[r2SCAN+U] tetragonal ZnCoAlO4 in P4122: G-modulus = 103 GPa, Young's modulus (Y) = 267 GPa
[GGA-PBEsol] tetragonal ScMnCo4Al2 in P4/mmm: G-modulus = 100 GPa, Young's modulus (Y) = 255 GPa
[r2SCAN meta-GGA] cubic TiGa3 in Pm-3m: G-modulus = 29 GPa, Young's modulus (Y) = 79 GPa
[r2SCAN meta-GGA] Ca4InO5 in I4/m: G-modulus = 66 GPa, Young's modulus (Y) = 167 GPa
[r2SCAN meta-GGA] cubic CaSc3O3N in Pm-3m: G-modulus = 127 GPa, Young's modulus (Y) = 308 GPa
[r2SCAN meta-GGA] orthorhombic FeCo3B4 in Pmn21: G-modulus = 148 GPa, Young's modulus (Y) = 380 GPa
[r2SCAN+rVV10] monoclinic NdBN2 in P21: G-modulus = 63 GPa, Young's modulus (Y) = 162 GPa
[r2SCAN meta-GGA] tetragonal Al2WO6 in P42/mnm: G-modulus = 144 GPa, Young's modulus (Y) = 361 GPa